Calculated properties

1. Cs2Rb2Ag3AuS2Se2 [P1]: r2SCAN0 (remark: doubtful: it includes the strain energy of another functional's geometry) energy of mixing from CsRbAg2SSe and CsRbAu2SSe in the Amm2 structure -4.410 meV/atom